formula	space group	system	theory	remark	CBM effective mass [m_e]
monoclinic Cs2 Pb1 Se3	C2/m, no. 12	with the lattice vectors of Cs2SnSe3	r2SCAN	doubtful	1.82
orthorhombic Ge1 O8 Si1 Ti2	Imm2, no. 44	-	LDA	-	1.20
Pb1 S2 Sn1	-	sheet, in-plane εxx = εyy = +1.5%	GLLB-SC	doubtful	0.24
orthorhombic Al2 O6 Sr1 Zr1	Imm2, no. 44	-	PBE	-	1.28